Calculated properties

Calculations on monoclinic BaB2O4 (C2/c, no. 15) with DFT (r2SCAN) yield an electronic contribution to the dielectric constant of 2.66, a lowest Γ-point optical vibrational wavenumber of 30 cm^-1 and a highest zone-centre vibrational frequency including the LO shift of 1561 cm^-1.

With DFT (r2SCAN), we obtain for vacancy-ordered double perovskite Cs2HfI6 an electronic contribution to the dielectric constant of 4.04.